Within DFT-r2SCAN, ordered In0.5Ga0.5Te [I4/mcm] (-1% uniaxial strain parallel to [100]) is found to have an elastic strain energy of 0.373 meV atom⁻¹ and a tension-positive uniaxial stress of -0.301 GPa.

MgHgS2 [P-4m2] (-2% uniaxial strain along [100]) was studied in WC, where its elastic strain energy equals 1.495 meV atom⁻¹ and its tension-positive uniaxial stress equals -0.951 GPa.

Ga2Al2N3As [Cmm2] was studied in DFT-r2SCAN, where its softest optical mode frequency at q = 0 (negative if unstable) equals 138.7 cm-1.

Within DFT-HSE06, RbNaZnO2 [C2/c] is found to have an E_f of -1.4 eV per atom.

Within DFT-HSE06, Sc2ZnSnO6 [R3] (+1% uniaxial strain along [0001]) is found to have a calculated electronic band gap of 4.8 eV.

Within SevenNet-0 (machine-learned potential), LaHTe2 [P21/m] (remark: doubtful: it relaxed to a cell whose proportions differ from the given one's by over 8%) is found to have a softest optical mode frequency at q = 0 (negative if unstable) of -65.85 cm-1.

MgSbS [Pmn21] was studied in MACE-MPA-0 (machine-learned potential), where its E_f equals -0.6 eV per atom.

Within TPSS, Ca2AgIn intermetallic [P4/mmm] is found to have a density of states N(E) averaged over approximately EF ± 0.2 eV of 0.625 states/eV per atom.

Within DFT-HSE06, ordered In0.4Al0.6P [I-4m2] (under 3 GPa pressure) is found to have a calculated smallest valence-to-conduction band gap at the same k-point of 2.055 eV.

Within rMS-RPBEl, Li3Lu2ScTe6 (lithium lutetium scandium telluride) [P-31m] is found to have a conduction-band effective mass of 0.55 mₑ.

Within LDA+SOC, Sr4SeS3 [Cmmm] is found to have a polycrystalline shear wave velocity of 2.934 km s⁻¹ and a Debye temperature ΘD from the average sound velocity of 325.0 K.

BCl [P42/nmc] (under 2 GPa pressure) was studied in HSE06+D3, where its calculated smallest valence-to-conduction band gap at the same k-point equals 4.165 eV.

SnTe [Pnma] (-1% biaxial strain in the (100) plane) was studied in DFT (LDA), where its density of states N(E) averaged over approximately EF ± 0.2 eV equals 0.030 states/eV per atom.

SnSi2CGe2 [I-4m2] was studied in DFT-HSE06 (remark: doubtful), where its density of states N(E) averaged over approximately EF ± 0.2 eV equals 0.138 states/eV per atom.

Within DFT-r2SCAN, Ba4MgSe5 (barium magnesium selenide) [R-3m] is found to have a hole conductivity effective mass (directional harmonic mean) of 0.678 mₑ.

Within DFT-HSE06, LaAuCo2 intermetallic [R3m] (remark: doubtful: it relaxed to a cell whose proportions differ from the given one's by over 8%) is found to have a density of states N(E) averaged over approximately EF ± 0.2 eV of 0.485 states/eV per atom, a DOS spin polarization near EF of -37.75 % and a maximum local spin moment of 2.117 Bohr magnetons.